PBEsol on HSE06 geometries predicts that Vac$_\text{Zn}$–Vac$_\text{Zn}$ in monoclinic indium gallium zinc oxide (P2/m, monoclinic) (Ga and Zn ordered in rows, charge -1, spin 1/2, about C1 symmetry, nucleus: In with 5 O at 2.09 to 2.18 Å, 3.23 Å from the atom with the most spin) (remark: the isotropic part lacks core polarization) has a ¹¹⁵In isotropic hyperfine constant of -3.34 MHz and an anisotropic ¹¹⁵In hyperfine interaction constant b (A∥ = a + 2b) of 1.03 MHz.
DD-PBE0 on HSE06 geometries predicts that the Mg$_\text{In}$ defect in c-diindium trioxide (charge 0, spin 1/2, on the In site with 6 O at a mean 2.19 Å, about C2 symmetry, nucleus: In with 6 O at 2.17 to 2.23 Å, 2.23 Å from the atom with the most spin, mean of 2 alike) (remark: a lower, rearranged state exists; the isotropic part lacks core polarization) has a ¹¹⁵In isotropic hyperfine constant of -60.7 MHz and an anisotropic ¹¹⁵In hyperfine interaction constant b (A∥ = a + 2b) of -1.49 MHz.